Computed values

Task: estimate the r2SCAN result for As at the Σ3 (111)[1-10] symmetric tilt grain boundary in fcc Cu (substituting for Cu on the boundary plane, one solute atom per 0.66 nm²) (remark: this method missed its lab check).
Answer: dopant or impurity segregation energy, bulk Cu substitutional site as zero (negative if trapped) -0.02 eV